r2SCAN+rVV10 on r2SCAN geometries predicts that cleavage through a sheet of Si on Ru sites in the (110) plane of RuAl (Pm-3m) (1.99 Si per nm² or 1 per 4 primitive cells of the plane, neutral cell, cut between atomic planes 2.11 Å apart, with Ru and Al outermost on both sides) (remark: not checked against measurements; r2SCAN probably overstates the clean faces' magnetism) has a rigid ΔW_sep per Si atom (doped minus pure crystal) of -1.18 eV, a peak cohesive stress in unrelaxed cleavage, approximated by the stress at r2SCAN's peak-stress opening of 34.1 GPa and a relative change in peak traction compared with the pure crystal, estimated at the r2SCAN peak opening of -6.8 %.